Calculations on Cu2SrGe2 [P4/nmm] with r²SCAN yield a volume per atom of 18.4 Å^3/atom.
With r2SCAN+rVV10, we obtain for MgCrO4·5H2O [P-1] a V_zz(Cr) of -0.79 ×10²¹ V/m², a η of the EFG at Cr of 0.65, a Cr NQCC (absolute value) of 2.85 MHz and a highest ν_NQR(Cr) of 1.52 MHz.
Calculations on La7BiSb2N2 [I4/mmm] with r2SCAN+rVV10 yield a 6p orbital population per Bi atom (occupied states) of 3.4, an occupied Bi 6p band center relative to the Fermi level of -2.95 eV, a 5s orbital population per Sb atom (occupied states) of 1.5, an occupied Sb 5s band center relative to the Fermi level of -9.43 eV, a 5p orbital population per Sb atom (occupied states) of 3.8 and an occupied Sb 5p band center relative to the Fermi level of -2.65 eV.
With HSE, we obtain for KN2SO2F5 [P2_1/m] a calculated band-gap energy of 5.49 eV.
Calculations on Ru2NbZr3 [P4/mmm] with r²SCAN yield a distance between the nearest zirconium and ruthenium atoms of 2.82 Å and a distance between the nearest zirconium and niobium atoms of 2.99 Å.
Calculations on Al7Au4La3 [C2/m] with r²SCAN yield a calculated band-gap energy of 0.00 eV.
Calculations on La3Mg2Au3In [Amm2] with r²SCAN yield a G of 23.9 GPa, a Young's modulus E of 64.2 GPa, a Poisson's ratio (μ) of 0.34, a theoretical density of 8.52 g/cm^3, a bulk modulus (K) of 67.0 GPa and a universal elastic anisotropy (A_U) of 0.79.
Calculations on V2HfMnO6 [P1] with HSE yield a calculated minimum vertical gap between the valence and conduction bands of 2.52 eV and a calculated energy gap including spin-orbit interaction of 2.52 eV.
With r2SCAN+U, we obtain for NpZnMg2O6 [R3] a mean atoms-in-molecules (AIM) charge on Mg of 1.76 e, a mean atoms-in-molecules (AIM) charge on Zn of 1.40 e, a mean atoms-in-molecules (AIM) charge on Np of 2.78 e and a mean atoms-in-molecules (AIM) charge on O of -1.28 e.
Calculations on HfAuF6 [I4/mmm] with HSE yield a calculated band-gap energy of 2.25 eV.
With r²SCAN, we obtain for EuPt2InSi [P4/nmm] an In NQCC (absolute value) of 127 MHz, a highest ν_NQR(In) of 21.2 MHz, a V_zz(Si) of -1.72 ×10²¹ V/m² and a η of the EFG at Si of 0.01.
Calculations on AlRu2Sc2 [Immm] with r²SCAN yield a formation energy from the elements of -0.55 eV per atom.
Calculations on MgNiCoF6 [P-31c] with r2SCAN+U yield a volume per atom of 11.0 Å^3/atom.
With r²SCAN, we obtain for ThB3H12 [Fm-3c] a V_zz(Th) of 0.00 ×10²¹ V/m², a V_zz(B) of -0.11 ×10²¹ V/m², a η of the EFG at B of 0.00, a B NQCC (absolute value) of 0.111 MHz, a highest ν_NQR(B) of 0.056 MHz and a V_zz(H) of 1.67 ×10²¹ V/m².
With r2SCAN+rVV10, we obtain for C9H14ClNO4 [P-1] an energy separation ΔE to the next valence band of 0.00 eV.
Calculations on Cu4Ta5Ge4 [I4/m] with r²SCAN yield a formation energy from the elements of -0.28 eV per atom.